Computed values

Compound, Space group, Theory, Shear modulus G [GPa], Young's modulus (Y) [GPa]
MgK4Cl6, "R-3c, no. 167", r²SCAN+rVV10, 13, 33